At the PET-OMat-S (machine-learned potential) level, the LaB<sub>6</sub> (111) surface (Pm-3m, #221) (d<sub>slab</sub> = 7.2 Å) shows a surface formation energy of 1.6 J m⁻².

According to PBEsol, the Ta<sub>2</sub>AsP (100) surface (Imm2, #44) (d<sub>slab</sub> = 6.7 Å) has a surface formation energy of 2.7 J m⁻².